Computed values

isolated neutral Pd–Ta atom pair, lowest electronic state found, relative to the separate atoms by scalar-relativistic MP2 (remark: not checked against measurements) -> interatomic potential at 0.4 Å 7574.9 eV, interatomic potential at 0.45 Å 5242.5 eV, interatomic potential at 0.5 Å 3685.4 eV, interatomic potential at 0.6 Å 1967.9 eV, interatomic potential at 0.7 Å 1118.4 eV, interatomic potential at 0.8 Å 647.8 eV
bare Co(0001), reaction Ru(EtCp)2 → C14H17Ru* + H* (by C-H scission; Ru(EtCp)2 = bis(ethylcyclopentadienyl)ruthenium) at a full inhibitor layer of acetic acid (bound by AcOH → C2H3O2* + ½ H2; 6.8 per nm²), less one molecule per cell,, 1.47 nm² cell, gas at 10 Pa by transition-state theory on rev-vdW-DF2//r2SCAN+rVV10 (remark: not checked against measurements; assumes that the H is carried off; with estimated vibrations) -> log10 of the net rate per site in s⁻¹ at 150 °C, for this reaction in the absence of competing ones -8.9, log10 of the net rate per site in s⁻¹ at 250 °C, for this reaction in the absence of competing ones -7.4, log10 of the net rate per site in s⁻¹ at 350 °C, for this reaction in the absence of competing ones -6.4
*CH2CCHCCH2 → *CH2CCHCCH + *H on RuAl(100) (Al-terminated) by RPBE//rev-vdW-DF2 (remark: not checked against measurements) -> reaction energy for separately adsorbed reactants and products 0.59 eV
bare W(100), one impact of a neutral 15 eV He atom, incident along the normal, on a line that passes 0.77 Å from W at the top and 1.23 Å from W 1.5 Å below the top, slab at 0 K, at the moment of the greatest force on the projectile by PBEsol on r2SCAN geometries (remark: not checked against measurements; one trajectory, not a mean) -> potential energy with respect to the substrate at rest and the projectile at infinite separation 9.34 eV
BCl2 adsorbed on B-precovered Ru(0001) with 23.6 B atoms per nm², 1.02 nm² cell by optB88-vdW//rev-vdW-DF2 (remark: the same calculation in rev-vdW-DF2 missed its lab check on clean surfaces; an adsorbed state may be short-lived; the layer has a lower arrangement that the search missed; the search may have missed a lower arrangement of the layer) -> ΔΔE_ads vs. clean surface (positive = weaker binding) 0.12 eV
B19 MoRh (Pmma), (011) top surface, current in that plane and perpendicular to [100], single crystal with fully diffuse surfaces by PBEsol + a Boltzmann size-effect model (remark: not checked against measurements; its bulk resistivity comes from a calculation that missed its lab check; the lattice has imaginary phonons at 295 K in one or more functionals) -> line resistivity at 295 K (5 nm CD, aspect ratio 1) 23.4 μΩ-cm, line resistivity at 295 K (10 nm CD, aspect ratio 1) 17.1 μΩ-cm, line resistivity at 295 K (20 nm CD, aspect ratio 1) 13.8 μΩ-cm
intermediate species in the vapor-phase ligand exchange of Ni(CH2CHCH2)2 with BH3 producing NiH(CH2CHCH2) and BH2CH2CHCH2, singlet, with both the old and the new bonds by ωB97M-V//ωB97X-D3(BJ) (remark: not checked against measurements) -> enthalpy change from the free reactants at 298 K -107.5 kJ/mol
gaseous GeF(OH)3, name: fluorotrihydroxygermane by B2GP-PLYP-D3(BJ)//ωB97X-D3(BJ) (remark: not checked against measurements) -> ionisation energy (vertical) 12.44 eV, IE_ad 11.45 eV, adiabatic electron affinity EA_ad 0.28 eV, vertical electron detachment energy of the anion 2.59 eV
dissociation of adsorbed C2H6 into 2 adsorbed CH3 on the Al/Ir-terminated IrAl(110) surface by RPBE//rev-vdW-DF2 (remark: the reactant is unbound in this method, so this means little) -> E_a from the adsorbed reactant 3.17 eV
reaction IrO2H2⁺(g) → Ir(O)H2(g) + O⁺(g) by ωB97M-V//ωB97X-D3(BJ) (remark: not checked against measurements; unsure, as CCSD(T) disagrees) -> dissociation energy D_0 8.94 eV
interstitial O in amorphous In-Ga oxide (In:Ga = 1:1), charge -2, as an oxide ion, with O bonded to Ga at 1.82 Å, Ga at 1.90 Å, In at 2.23 Å by r2SCAN (remark: a learned potential made the glass) -> wavenumber of the highest harmonic normal mode of the defect in a frozen host 667 cm^-1, Bader charge on that O atom -1.30 e
non-crystalline HfO2 layer over a non-crystalline InGa3Zn2O8 underlayer, model's only O atom bonded to three Ga and one Hf in the amorphous InGa3Zn2O8 in a stack by PBEsol on HSE06 geometries (remark: atoms' shifts narrowly missed their lab check; one small model of the interface) -> O 1s binding energy shift in the initial-state approximation, relative to the average binding energy in the interior of the amorphous InGa3Zn2O8 -0.47 eV
β-Ga2O3 (010), clean surface, ligand transfer O* + SiF4 → O-SiF3* + F*, which hands F to a top Ga atom (originally bonded to 3 O), 1.37 nm² cell by ωB97M-V//r2SCAN+rVV10 (remark: not checked against measurements; the surface is metastable, as it has a lower form) -> energy of adsorption before the reaction step (negative if bound) -2.14 eV, reaction energy relative to the separated reactants -2.23 eV, product energy relative to the isolated reactants, at the most favourable site found -2.66 eV
CH2NH(ads) on NiSi2(111) with Si termination by rev-vdW-DF2 (remark: this method missed its lab check on binding energies) -> Gibbs adsorption energy within the harmonic approximation at 200 °C and 10 Pa -0.11 eV, Gibbs adsorption energy within the harmonic approximation at 300 °C and 10 Pa 0.15 eV, Gibbs adsorption energy within the harmonic approximation at 400 °C and 10 Pa 0.41 eV
the aqueous cleavage of the Si-H bond of Si(OH)F2-H by HF, 3 further explicit waters, etchant at 1 mol/L, an alternative to the lowest path found, associative path by ωB97M-V/C-PCM//B3LYP-D4 (remark: this method missed its lab check) -> free energy of activation ΔG_act (25 °C, max. rise from reactants or any prior minimum) 74.4 kJ/mol
solid W4Cl16S4, molecular crystal, space group P21/c, 2 formula units per primitive cell by rev-vdW-DF2 -> average tungsten–sulfur bond length 2.098 Å, average tungsten–chlorine bond length 2.470 Å, shortest non-bonded Cl...S distance between molecules 3.47 Å, smallest intermolecular Cl–Cl separation 3.48 Å, shortest non-bonded W...Cl distance between molecules 4.22 Å
protonolysis reaction SiCl(CH3)3(g) + HCOOH(g) → SiCl(CH3)2(OCHO)(g) + CH4(g) by ωB97M-V//ωB97X-D3(BJ) (remark: this method missed its lab check on activation energies) -> H(TS) − H(separated reactants) at 298 K on the singlet (S = 0) surface 147.8 kJ/mol
gas-phase reaction Ba(OEt)2 → Ba(OH)(OEt) + C2H4 by PBE0-D3(BJ) (remark: not checked against measurements) -> enthalpy of reaction at 298 K 72.0 kJ/mol, entropy of reaction at 298 K and 1 bar 160 J/(mol K)
a-SiO2 with an OH site density of 4.1 sites/nm², SiH3Cl adsorbed, 1.45 nm² cell by r2SCAN+rVV10 (remark: one patch of a glass that a learned potential made; the slab has a lower form) -> closest Si···O contact, Si of the molecule to O of the surface 3.05 Å, net Bader charge of the adsorbed molecule 0.01 e
single Cu atom on unsupported 1H-phase MoSe2 monolayer with a pore left by removing one Mo and its full shell of six Se by RPBE on r2SCAN+rVV10 geometries (remark: the same calculation in r2SCAN+rVV10 missed its lab check; the empty opening is metastable) -> binding energy at the most stable site, relative to the free atom (positive = bound) 3.75 eV, ΔE at the most stable site, relative to an adatom on the defect-free sheet -3.08 eV
Si(111) with a monolayer of H (one on each outermost Si atom), etch step (*Si)SiHCl2 + HF(g) → *SiH + SiHCl2F(g) (HF breaking the last Si-Si back bond), 1.15 nm² cell by HSE06-D3(BJ)//r2SCAN+rVV10 with a ωB97M-V cluster correction (remark: r2SCAN+rVV10 missed its lab check on barriers) -> E_act (adsorbed reactants → TS) 1.70 eV, transition-state energy relative to the separated reactants 1.51 eV, activation energy of the reverse reaction starting from the adsorbed products 2.83 eV
H2 on Cp-precovered Rh(111) (1.3 Cp/nm²), 1.57 nm² cell by r2SCAN+rVV10//rev-vdW-DF2 (remark: the same calculation in rev-vdW-DF2 missed its lab check on clean surfaces; it may split as it lands; the slab's lower magnetic state isn't used) -> adsorption energy ΔE_ads (exothermic negative) -0.59 eV
wurtzite-structure GaN with 6.25% cation-site occupancy by hafnium and 2.08% charge-compensating metal-site vacancies, stress-free, one quasi-random Ga44Hf3N48 cell by HSE06 (remark: the same calculation in r2SCAN+rVV10 missed its lab check) -> electronic dielectric constant in the basal plane 5.18, high-frequency dielectric constant parallel to the c axis 5.32
(431) boundary between twin-related β-Sn grains by r2SCAN (remark: not checked against measurements) -> ideal work of cleavage of the bulk crystal on the GB planes 1.06 J/m2